Q: What does rev-vdW-DF2 give for the reaction Ni(iPr-dad)2(g) + 19 O2(g) → Ni(s) + 12 CO2(g) + 4 HCN(g) + 14 H2O(g) (iPr-dad: 1,4-diisopropyl-1,4-diazabutadiene) (remark: this method missed its lab check, putting depositions too far uphill)?
A: The ΔE_elec of reaction is -71.27 eV, the free energy change of the reaction at 200 °C, 1 bar of each gas is -78.54 eV, the free energy change of the reaction at 300 °C, 1 bar of each gas is -80.03 eV and the free energy change of the reaction at 400 °C, 1 bar of each gas is -81.53 eV.

Task: estimate the rev-vdW-DF2 result for the reaction Ni(CO)4(g) + 9 AlH(CH3)2(g) → NiAl3(s) + 6 Al(CH3)3(g) + 4 CO(g) + 9/2 H2(g) (remark: this method missed its lab check, putting depositions too far uphill).
Answer: ΔE_elec of reaction -2.88 eV, free energy change of the reaction at 200 °C, 1 bar of each gas -4.75 eV, free energy change of the reaction at 300 °C, 1 bar of each gas -5.15 eV and free energy change of the reaction at 400 °C, 1 bar of each gas -5.53 eV

Task: estimate the rev-vdW-DF2 result for the deposition of MoSi2(s) from MoF6(g) and 14/3 SiH3Cl(g) releasing 7/6 SiCl4(g), 3/2 SiF4(g) and 7 H2(g) (remark: this method missed its lab check, putting depositions too far uphill).
Answer: ΔE_elec of reaction -8.26 eV, free energy change of the reaction at 200 °C, 1 bar of each gas -10.05 eV, free energy change of the reaction at 300 °C, 1 bar of each gas -10.38 eV and free energy change of the reaction at 400 °C, 1 bar of each gas -10.72 eV

Task: estimate the rev-vdW-DF2 result for the reaction Rh(C2H4)2(acac)(g) + 47/4 O2(g) → Rh(s) + 9 CO2(g) + 15/2 H2O(g) (acac: acetylacetonate) (remark: this method missed its lab check, putting depositions too far uphill).
Answer: ΔE_elec of reaction -49.23 eV, free energy change of the reaction at 200 °C, 1 bar of each gas -51.22 eV, free energy change of the reaction at 300 °C, 1 bar of each gas -51.68 eV and free energy change of the reaction at 400 °C, 1 bar of each gas -52.15 eV

Q: What does rev-vdW-DF2 give for the reaction Mo((CH3)3CN)2(N(CH3)2)2(g) + 2 NH3(g) → MoN(s) + 2 CH3C(CH2)CH3(g) + 4 HCN(g) + 8 H2(g) + 1/2 N2(g) (remark: this method missed its lab check, putting depositions too far uphill)?
A: The ΔE_elec of reaction is 9.45 eV, the free energy change of the reaction at 200 °C, 1 bar of each gas is -0.14 eV, the free energy change of the reaction at 300 °C, 1 bar of each gas is -1.71 eV and the free energy change of the reaction at 400 °C, 1 bar of each gas is -3.29 eV.

Q: What does RPBE//rev-vdW-DF2 give for the reaction WOF4(g) + 2/3 CH3CH2OH(g) → W(s) + 1/3 CO2(g) + CO(g) + 4 HF(g) (remark: this method missed its lab check, putting depositions too far uphill)?
A: The ΔE_elec of reaction is 4.18 eV, the free energy change of the reaction at 200 °C, 1 bar of each gas is 1.58 eV, the free energy change of the reaction at 300 °C, 1 bar of each gas is 1.08 eV and the free energy change of the reaction at 400 °C, 1 bar of each gas is 0.58 eV.

Task: estimate the r²SCAN+rVV10//rev-vdW-DF2 result for the reaction Ti(CH3)Cl3(g) + 7 SiH3Cl(g) → TiSi2(s) + 5 SiCl2(g) + 10 H2(g) + CH4(g) (remark: this method missed its lab check, putting depositions too far uphill).
Answer: ΔE_elec of reaction 7.08 eV, free energy change of the reaction at 200 °C, 1 bar of each gas 2.13 eV, free energy change of the reaction at 300 °C, 1 bar of each gas 1.20 eV and free energy change of the reaction at 400 °C, 1 bar of each gas 0.26 eV

Q: What does r²SCAN+rVV10//rev-vdW-DF2 give for the reaction 4 Ti(CH3)Cl3(g) + 3/2 N2H4(g) → TiN(s) + 3 TiCl4(g) + 4 CH3(g) + 2 NH3(g) (remark: this method missed its lab check, putting depositions too far uphill)?
A: The ΔE_elec of reaction is 0.72 eV, the free energy change of the reaction at 200 °C, 1 bar of each gas is -1.68 eV, the free energy change of the reaction at 300 °C, 1 bar of each gas is -2.10 eV and the free energy change of the reaction at 400 °C, 1 bar of each gas is -2.51 eV.

Task: estimate the optB88-vdW//rev-vdW-DF2 result for the reaction ScCp3(g) + SiHCl3(g) + 5/2 H2(g) → ScSi(s) + 3 CpH(g) + 3 HCl(g) (remark: this method missed its lab check, putting depositions too far uphill).
Answer: ΔE_elec of reaction 4.09 eV, free energy change of the reaction at 200 °C, 1 bar of each gas 2.87 eV, free energy change of the reaction at 300 °C, 1 bar of each gas 2.59 eV and free energy change of the reaction at 400 °C, 1 bar of each gas 2.32 eV

Task: estimate the RPBE//rev-vdW-DF2 result for the reaction ZrBr4(g) + 4 SiH3N(CH3)2(g) → ZrSi2(s) + 4 CH3NCH2(g) + 2 SiBr2(g) + 8 H2(g) (remark: this method missed its lab check, putting depositions too far uphill).
Answer: ΔE_elec of reaction 8.12 eV, free energy change of the reaction at 200 °C, 1 bar of each gas 1.69 eV, free energy change of the reaction at 300 °C, 1 bar of each gas 0.57 eV and free energy change of the reaction at 400 °C, 1 bar of each gas -0.57 eV

Task: estimate the RPBE//rev-vdW-DF2 result for the reaction Cu(hfac)(cod)(g) + AlH3(N(CH3)3)(g) → Cu(s) + AlH2(hfac)(g) + cod(g) + N(CH3)3(g) + 1/2 H2(g) (cod: 1,5-cyclooctadiene, hfac: hexafluoroacetylacetonate) (remark: this method missed its lab check, putting depositions too far uphill).
Answer: ΔE_elec of reaction -1.30 eV, free energy change of the reaction at 200 °C, 1 bar of each gas -2.47 eV, free energy change of the reaction at 300 °C, 1 bar of each gas -2.69 eV and free energy change of the reaction at 400 °C, 1 bar of each gas -2.91 eV

Q: What does RPBE//rev-vdW-DF2 give for CoH(PF3)4(g) + 4 N2O(g) -> Co(s) + 4 POF3(g) + 1/2 H2(g) + 4 N2(g) (remark: this method missed its lab check, putting depositions too far uphill)?
A: The ΔE_elec of reaction is -10.44 eV, the free energy change of the reaction at 200 °C, 1 bar of each gas is -13.02 eV, the free energy change of the reaction at 300 °C, 1 bar of each gas is -13.50 eV and the free energy change of the reaction at 400 °C, 1 bar of each gas is -13.98 eV.

Q: What does optB88-vdW//rev-vdW-DF2 give for the reaction HfI4(g) + 7/3 SiH3CH3(g) → HfSi(s) + 4/3 SiI3CH3(g) + 3 H2(g) + CH4(g) (remark: this method missed its lab check, putting depositions too far uphill)?
A: The ΔE_elec of reaction is 0.34 eV, the free energy change of the reaction at 200 °C, 1 bar of each gas is -0.49 eV, the free energy change of the reaction at 300 °C, 1 bar of each gas is -0.65 eV and the free energy change of the reaction at 400 °C, 1 bar of each gas is -0.82 eV.

Task: estimate the r²SCAN+rVV10//rev-vdW-DF2 result for the reaction Ir(CH2CHCH2)(CO)3(g) + 7/4 O2(g) → Ir(s) + CH2CCH2(g) + 3 CO2(g) + 1/2 H2O(g) (remark: this method missed its lab check, putting depositions too far uphill).
Answer: ΔE_elec of reaction -7.41 eV, free energy change of the reaction at 200 °C, 1 bar of each gas -8.35 eV, free energy change of the reaction at 300 °C, 1 bar of each gas -8.54 eV and free energy change of the reaction at 400 °C, 1 bar of each gas -8.73 eV

Task: estimate the r²SCAN+rVV10//rev-vdW-DF2 result for the reaction 2 MoBr4(g) + 8/3 (CH3)2NNH2(g) → Mo2N(s) + 8/3 CH3NCH2(g) + 5/6 N2(g) + 8 HBr(g) (remark: this method missed its lab check, putting depositions too far uphill).
Answer: ΔE_elec of reaction 3.29 eV, free energy change of the reaction at 200 °C, 1 bar of each gas -2.27 eV, free energy change of the reaction at 300 °C, 1 bar of each gas -3.18 eV and free energy change of the reaction at 400 °C, 1 bar of each gas -4.10 eV

Task: estimate the r²SCAN+rVV10//rev-vdW-DF2 result for the reaction 5 MoH2Cp2(g) + 9 SiH2Cl2(g) → Mo5Si3(s) + 10 CpH(g) + 6 SiHCl3(g) + 6 H2(g) (remark: this method missed its lab check, putting depositions too far uphill).
Answer: ΔE_elec of reaction -2.33 eV, free energy change of the reaction at 200 °C, 1 bar of each gas -7.54 eV, free energy change of the reaction at 300 °C, 1 bar of each gas -8.65 eV and free energy change of the reaction at 400 °C, 1 bar of each gas -9.74 eV